First-principles data

hybrid DFT (HSE06) run on FrAuI2Cl (100) (I4/mmm), slab thickness = 16.2 Å finished: ionisation energy = 6.47 eV
DFT-PBEsol run on In4HgTe3 (P2/c), Bi-for-Te substitution (BiTe) (site 2 of 3), on 1 of 12 sublattice sites finished: D(E) averaged from about 0.4 eV below to about 0.4 eV above EF = 0.380 states/eV per atom
r2SCAN+D3(BJ)-ATM run on RbSr2TaO5 (010) (Immm), slab thickness = 6.2 Å finished: computed VBM–CBM gap = 2.75 eV
DFT (r2SCAN) run on V2PtNi8 (001) (C2/m), slab thickness = 10.8 Å finished: electron work function = 4.41 eV
PBEsol+SOC run on β-CuCNS (P6_3mc), Rh-for-Cu substitution (RhCu), 5.56% Rh substitution finished: total magnetization of the cell = 1.988 μB, largest single-site spin moment (m_max) = 1.031 μB, maximum absolute m_orb over all atomic sites = 0.196 μB
HSE12s run on PtPd4 (I4/m), (110) surface, 4.3 Å film finished: electron work function = 4.71 eV
hybrid DFT (HSE06) run on NiCu (P63/mmc) finished: computed VBM–CBM gap = 0.00 eV
PET-OMat-S (machine-learned potential) run on zinc-blende cobalt mononitride finished: volume = 9.6 Å3/atom
DFT-PBEsol run on ordered IrIn0.2Al0.8 (P4/mmm), Cd-for-In substitution (CdIn), on 1 of 4 sublattice sites finished: energy of substitution = 0.17 eV
DFT (r2SCAN) run on HgZn4STe4 (R3m), (11-20) surface, 8.5 Å film finished: surface energy γ = 0.18 J/m²
PET-MAD-S 1.6 (machine-learned potential) run on TiSnS4 (P2_1/c) finished: heat of formation = -0.78 eV atom⁻¹
DFT (r2SCAN) run on ScGa3Al3N7 (R3m), C-for-N substitution (CN) (site 4 of 7), 3.57% C substitution finished: computed largest energy gap near the Fermi level = 1.355 eV, computed energy gap between occupied and unoccupied states = 0.000 eV
DFT-PBEsol run on Cu2ZnGeS2Te2 (Fmm2), Bi-for-Ge substitution (BiGe), on 1 of 4 sublattice sites finished: D(E) averaged from about 0.4 eV below to about 0.4 eV above EF = 0.268 states/eV per atom
DFT (r2SCAN) run on Y6BiP2Te3 (P-1), Zr-for-Y substitution (ZrY) (next to 1 Bi, 2 P and 3 Te), on 1 of 18 sublattice sites finished: D(E) averaged from about 0.4 eV below to about 0.4 eV above EF = 0.324 states/eV per atom
hybrid DFT (HSE06) run on Fe8Si (I4/mmm) (remark: doubtful: it includes the strain energy of another functional's geometry) finished: heat of formation = 0.36 eV atom⁻¹
DFT (r2SCAN) run on Mg2GaAl2 (P2/m) finished: heat of formation = -0.01 eV atom⁻¹